Q: What does DFT-HSE06 give for Mg8Ga2SnPb (space group I4/mmm)?
A: The near-Fermi-level density of states (DOS, window half-width ≈ 0.4 eV) is 0.300 states/eV per atom.

Task: estimate the PET-OMAD-S (machine-learned potential) result for Sc2Ag2C (space group R-3m).
Answer: VRH shear modulus G 33.99 GPa, Hill-averaged Young's modulus 89.72 GPa, single-crystal elastic constant C11 127.7 GPa, single-crystal elastic constant C12 55.32 GPa, single-crystal elastic constant C13 56.17 GPa and single-crystal elastic constant C33 159.3 GPa

Q: What does DFT-HSE06 give for NiAgCu2Al6 (space group P3m1)?
A: The calculated band gap is 0.00 eV.

Q: What does DFT-r2SCAN give for the (110) surface of Zr2RuZn (space group P4/mmm) (6.9 Å film)?
A: The near-Fermi-level density of states (DOS, window half-width ≈ 0.2 eV) is 0.692 states/eV per atom.

Q: What does DFT (LDA) give for the V7Co(100) surface (space group I4/mmm) (10.3 Å film)?
A: The work function is 5.06 eV.

Task: estimate the r2SCAN+SOC result for the LuIrAl(10-10) surface (space group P-62m) (6.0 Å film) (remark: doubtful: it includes the strain energy of another functional's geometry).
Answer: surface energy 1.73 J m-2

Task: estimate the DFT-HSE06 result for a neutral V(P) center (4-fold site) in Sr2ScPd7P3 (space group I-4m2) (26-atom cell, from the pure elements) (remark: doubtful: it includes the strain energy of another functional's geometry).
Answer: E_form 2.65 eV

Q: What does MS-PBEl give for the K2HgTe2(110) surface (space group C2/m) (14.6 Å film)?
A: The E_vac − E_CBM is 1.41 eV.

Task: estimate the PET-OMAD-S (machine-learned potential) result for a Ge(In) center (site 3 of 3) in La3In5 (space group Cmcm) (1 in 20).
Answer: substitution energy -0.67 eV

Q: What does DFT-r2SCAN give for a Na(Ag) center in hcp Ag (1 in 36)?
A: The substitution energy is 0.06 eV.

Q: What does r2SCAN+SOC give for the (11-20) surface of Zr6AlO (space group R-3) (8.4 Å film)?
A: The near-Fermi-level density of states (DOS, window half-width ≈ 0.2 eV) is 1.055 states/eV per atom.

Task: estimate the rSCAN result for a Pb(B) center in c-BN (1 in 27).
Answer: calculated largest spacing between adjacent energy levels near the Fermi level 3.639 eV and calculated E_gap (HOMO-LUMO) 0.120 eV
In experiments on undoped BN (zinc blende, F-43m), the band gap is 6.1 eV (indirect).

Q: What does SG4 give for Rb3TcO4 (space group I-42m)?
A: The single-crystal elastic constant C44 is 9.96 GPa, the highest zone-center phonon frequency of the computed cell is 784.0 cm-1, the Voigt-Reuss-Hill Poisson ratio ν_VRH is 0.334, the longitudinal wave velocity of the polycrystalline aggregate is 3.111 km s⁻¹, the speed of sound (shear waves, polycrystal) is 1.553 km s⁻¹ and the Debye temperature ΘD from the average sound velocity is 187.6 K.

Q: What does DFT-HSE06 give for SrZn2Ge2 (space group P4/nmm) (remark: doubtful: it includes the strain energy of another functional's geometry)?
A: The ΔHf is -0.38 eV atom⁻¹.

Q: What does DFT-HSE06 give for a neutral Ni(Sb) center in CoNi2InSb (space group P-6m2) (30-atom cell, from the pure elements) (remark: doubtful: it includes the strain energy of another functional's geometry)?
A: The E_form is -1.50 eV.

Task: estimate the DFT-HSE06 result for a neutral Mn(Ni) center in Mg2MnNi3 (space group P6_3/mmc) (36-atom cell, from the pure elements) (remark: doubtful: it includes the strain energy of another functional's geometry).
Answer: E_form 0.85 eV